DFT results

Crystal & Method & Near-Fermi-level density of states (DOS, window half-width ≈ 0.2 eV) [states/eV per atom] & ⟨vF⟩ [10⁵ m/s] \\
\hline
cubic ZrN & hybrid DFT (HSE06) & 0.283 & 11.88 \\